Computed values

With PBEsol, we obtain for a magnesium atom occupying a boron lattice site in c-boron nitride (charge -1) a Mg-N bond length (4 nearest N atoms) of 1.82 Å and a Mg–N stretching force constant for the 4 nearest N neighbors of 20.7 eV/Å².